First-principles data

formula; system; functional; remark; mixing enthalpy ΔH_mix with respect to PbI2 and PbCl2 in the same 2D structure [meV atom⁻¹]
Pb3ICl5; sheet; PBEsol; doubtful: the cell and its end members may not have kept one structure; 2.224